First-principles data

With PBEsol, we obtain for K4CdZnSn2 [Cm] an energy relative to the C2/m order with 100% unlike pairs of 0.414 meV/atom.

Calculations on ordered Cs2Mg0.5Cd0.5Sn [Cm, no. 8] with r²SCANh (remark: doubtful: it includes the strain energy of another functional's geometry) yield an energy relative to the C2/m order with 100% unlike pairs of -9.395 meV/atom.

With PET-OMAD-S (machine-learned potential), we obtain for In4Cu4Pb3Mg3 [Cm, no. 8] (Cm ordering, 88% unlike pairs) an energy relative to the C2/m order with 100% unlike pairs of -0.161 meV/atom.

With r²SCAN+rVV10, we obtain for RhCuF6 [Cm] (remark: doubtful) an energy relative to the C2/m order with 100% unlike pairs of 24.44 meV/atom.